DFT results

Be3InBP4 [P-43m], (321) surface; DFT-r2SCAN (remark: perhaps lowered by a distortion); surface energy 0.34 J/m2
TeSeO4 [Pmc21], (110) slab; DFT-r2SCAN; surface energy 0.38 J/m2
V2SiC [P63/mmc], (20-21) slab; DFT-r2SCAN; surface energy 2.21 J/m2
Pt2GaO6 [P42/mnm], (110) slab; DFT-r2SCAN; surface energy 1.43 J/m2
Li4Sr2LuAlSiN6 [Cm], (11-1) slab; DFT-r2SCAN (remark: may be polar); surface energy 1.11 J/m2
Co2Al2Te5 [P63/mmc], (0001) slab; r2SCAN+rVV10; surface energy 0.13 J/m2
Cs3TiS3 [Cmce], (110) slab; DFT-r2SCAN; surface energy 0.27 J/m2
Cu2SiO3 [C2/c], (100) slab; DFT-r2SCAN; surface energy 0.54 J/m2
Y2Zr5N8 [R-3m], (0001) slab; DFT-r2SCAN; surface energy 0.73 J/m2
AuTi6O12Cl [C2/c], (101) surface; DFT-r2SCAN; surface energy 0.53 J/m2
K6Bi2O [Amm2], (001) slab; r2SCAN+rVV10; surface energy 0.30 J/m2
vanadium aluminum carbide MAX phase [P63/mmc], (10-10) slab; DFT-r2SCAN; surface energy 2.31 J/m2
orthorhombic YTiO3, (010) slab; DFT-r2SCAN; surface energy 1.32 J/m2
Cd4(BH4)I7 [P3m1], (11-20) slab; r2SCAN+rVV10; surface energy 0.25 J/m2
AgInGeSe2S2 [C2], (011) slab; DFT-r2SCAN (remark: may be polar); surface energy 0.48 J/m2
TiTa4N5 [P-62m], (11-21) slab; DFT-r2SCAN; surface energy 2.97 J/m2